{"compound": "Al(CH3CH(CH2)CH3)2I adsorbed on Al/Cu-terminated θ-CuAl2(101)", "method": "detailed balance with unit sticking on rev-vdW-DF2", "remark": "this method missed its lab check on binding energies; some starts fell apart, so it may be short-lived", "log10 of the desorption rate constant in s⁻¹ at 200 °C": 3.1, "log10 of the desorption rate constant in s⁻¹ at 300 °C": 5.7, "log10 of the desorption rate constant in s⁻¹ at 400 °C": 7.5}
{"compound": "cod adsorbed on Al/Cu-terminated η2-CuAl(001) (axes b < c < a)", "system": "cod: 1,5-cyclooctadiene", "method": "detailed balance with unit sticking on rev-vdW-DF2", "remark": "this method missed its lab check on binding energies", "log10 of the desorption rate constant in s⁻¹ at 200 °C": 3.5, "log10 of the desorption rate constant in s⁻¹ at 300 °C": 6.0, "log10 of the desorption rate constant in s⁻¹ at 400 °C": 7.8}
{"compound": "SiBr3N(CH3)2 adsorbed on the (110) facet of tetragonal-phase MoSi2 terminated by molybdenum and silicon", "method": "detailed balance with unit sticking on r2SCAN+rVV10//rev-vdW-DF2", "remark": "the same calculation in rev-vdW-DF2 missed its lab check on binding energies; an adsorbate has partly split", "log10 of the desorption rate constant in s⁻¹ at 200 °C": -4.5, "log10 of the desorption rate constant in s⁻¹ at 300 °C": -0.8, "log10 of the desorption rate constant in s⁻¹ at 400 °C": 1.9}
{"compound": "Al(CH3)2Cl(ads) on Ni2Al3(10-11) with Al termination", "method": "detailed balance with unit sticking on RPBE//rev-vdW-DF2", "remark": "the same calculation in rev-vdW-DF2 missed its lab check on binding energies", "log10 of the desorption rate constant in s⁻¹ at 200 °C": 8.6, "log10 of the desorption rate constant in s⁻¹ at 300 °C": 10.2, "log10 of the desorption rate constant in s⁻¹ at 400 °C": 11.3}
{"compound": "cyclo[CH2CH2CH2CH2CH2] in the adsorbed state on the (210) facet of HfSi terminated by silicon (Miller indices for b < c < a)", "method": "detailed balance with unit sticking on rev-vdW-DF2", "remark": "this method missed its lab check on binding energies", "log10 of the desorption rate constant in s⁻¹ at 200 °C": 10.7, "log10 of the desorption rate constant in s⁻¹ at 300 °C": 11.6, "log10 of the desorption rate constant in s⁻¹ at 400 °C": 12.2}
{"compound": "tmeda adsorbed on Al-terminated NiAl(100)", "system": "tmeda: tetramethylethylenediamine", "method": "detailed balance with unit sticking on optB88-vdW//rev-vdW-DF2", "remark": "the same calculation in rev-vdW-DF2 missed its lab check on binding energies", "log10 of the desorption rate constant in s⁻¹ at 200 °C": 1.0, "log10 of the desorption rate constant in s⁻¹ at 300 °C": 4.1, "log10 of the desorption rate constant in s⁻¹ at 400 °C": 6.3}
{"compound": "CH3NC(CH3)NCH2 adsorbed on Ni/Si-terminated NiSi(010) (axes b < a < c)", "method": "detailed balance with unit sticking on rev-vdW-DF2", "remark": "this method missed its lab check on binding energies", "log10 of the desorption rate constant in s⁻¹ at 200 °C": -20.0, "log10 of the desorption rate constant in s⁻¹ at 300 °C": -13.1, "log10 of the desorption rate constant in s⁻¹ at 400 °C": -8.2}
{"compound": "CH3CH2NH2 adsorbed on Co/Si-terminated CoSi2(110)", "method": "detailed balance with unit sticking on optB88-vdW//rev-vdW-DF2", "remark": "the same calculation in rev-vdW-DF2 missed its lab check on binding energies", "log10 of the desorption rate constant in s⁻¹ at 200 °C": 4.2, "log10 of the desorption rate constant in s⁻¹ at 300 °C": 6.4, "log10 of the desorption rate constant in s⁻¹ at 400 °C": 7.9}
{"compound": "Al(CH3)3 adsorbed on the Rh(100) surface", "method": "detailed balance with unit sticking on RPBE//rev-vdW-DF2", "remark": "the same calculation in rev-vdW-DF2 missed its lab check on binding energies", "log10 of the desorption rate constant in s⁻¹ at 200 °C": 11.5, "log10 of the desorption rate constant in s⁻¹ at 300 °C": 12.8, "log10 of the desorption rate constant in s⁻¹ at 400 °C": 13.7}
{"compound": "SiCl2F2 on the Si/Ti-terminated (0001) surface of Ti5Si3", "method": "detailed balance with unit sticking on RPBE//rev-vdW-DF2", "remark": "the same calculation in rev-vdW-DF2 missed its lab check on binding energies; the program warned about an electronic state", "log10 of the desorption rate constant in s⁻¹ at 200 °C": 7.2, "log10 of the desorption rate constant in s⁻¹ at 300 °C": 8.9, "log10 of the desorption rate constant in s⁻¹ at 400 °C": 10.0}
{"compound": "(CH3)2NNH2 adsorbed on Co(0001)", "method": "detailed balance with unit sticking on r2SCAN+rVV10//rev-vdW-DF2", "remark": "the same calculation in rev-vdW-DF2 missed its lab check on binding energies", "log10 of the desorption rate constant in s⁻¹ at 200 °C": 2.5, "log10 of the desorption rate constant in s⁻¹ at 300 °C": 5.1, "log10 of the desorption rate constant in s⁻¹ at 400 °C": 6.9}
{"compound": "SiCl2F2 adsorbed on Si-terminated ZrSi2(021) (axes c < a < b)", "method": "detailed balance with unit sticking on optB88-vdW//rev-vdW-DF2", "remark": "the same calculation in rev-vdW-DF2 missed its lab check on binding energies", "log10 of the desorption rate constant in s⁻¹ at 200 °C": 12.4, "log10 of the desorption rate constant in s⁻¹ at 300 °C": 13.0, "log10 of the desorption rate constant in s⁻¹ at 400 °C": 13.3}
{"compound": "Al(C2H5)2Cl(ads) on RuAl(100) with Al termination", "method": "detailed balance with unit sticking on rev-vdW-DF2", "remark": "this method missed its lab check on binding energies", "log10 of the desorption rate constant in s⁻¹ at 200 °C": -1.6, "log10 of the desorption rate constant in s⁻¹ at 300 °C": 1.9}
{"compound": "SiF2(CH3)2 adsorbed on the Pt(111) surface", "method": "detailed balance with unit sticking on rev-vdW-DF2", "remark": "this method missed its lab check on binding energies", "log10 of the desorption rate constant in s⁻¹ at 200 °C": 11.8, "log10 of the desorption rate constant in s⁻¹ at 300 °C": 12.4, "log10 of the desorption rate constant in s⁻¹ at 400 °C": 12.8}
{"compound": "HCHO(ads) on nitrogen-terminated ε-TaN(10-11)", "method": "detailed balance with unit sticking on optB88-vdW//rev-vdW-DF2", "remark": "the same calculation in rev-vdW-DF2 missed its lab check on binding energies", "log10 of the desorption rate constant in s⁻¹ at 200 °C": -15.9, "log10 of the desorption rate constant in s⁻¹ at 300 °C": -10.1, "log10 of the desorption rate constant in s⁻¹ at 400 °C": -6.1}
{"compound": "SiI3CH3* on TiSi2(131) (C54 phase, Si/Ti termination, cell with a < b < c)", "method": "detailed balance with unit sticking on rev-vdW-DF2", "remark": "this method missed its lab check on binding energies; an adsorbate has partly split; some starts fell apart, so it may be short-lived", "log10 of the desorption rate constant in s⁻¹ at 200 °C": -12.0, "log10 of the desorption rate constant in s⁻¹ at 300 °C": -7.1, "log10 of the desorption rate constant in s⁻¹ at 400 °C": -3.6}
{"compound": "Al(N(CH3)2)Br2 adsorbed on Al-terminated D0₂₃-ZrAl3(110)", "method": "detailed balance with unit sticking on optB88-vdW//rev-vdW-DF2", "remark": "the same calculation in rev-vdW-DF2 missed its lab check on binding energies", "log10 of the desorption rate constant in s⁻¹ at 200 °C": -10.3, "log10 of the desorption rate constant in s⁻¹ at 300 °C": -5.3, "log10 of the desorption rate constant in s⁻¹ at 400 °C": -1.9}
{"compound": "Al(Me-amd)(CH3)2 on CoAl(110), mixed Al/Co termination", "system": "Me-amd: N,N'-dimethylacetamidinate", "method": "detailed balance with unit sticking on r2SCAN+rVV10//rev-vdW-DF2", "remark": "the same calculation in rev-vdW-DF2 missed its lab check on binding energies; a bond is so stretched that an adsorbate may be little more than its pieces; the slab's lower magnetic state isn't used", "log10 of the desorption rate constant in s⁻¹ at 300 °C": -0.4, "log10 of the desorption rate constant in s⁻¹ at 400 °C": 2.6}
{"compound": "Mo(CO)6(ads) on Mo5Si3(110) with Si termination", "method": "detailed balance with unit sticking on optB88-vdW//rev-vdW-DF2", "remark": "the same calculation in rev-vdW-DF2 missed its lab check on binding energies", "log10 of the desorption rate constant in s⁻¹ at 200 °C": 11.6, "log10 of the desorption rate constant in s⁻¹ at 300 °C": 12.4, "log10 of the desorption rate constant in s⁻¹ at 400 °C": 12.8}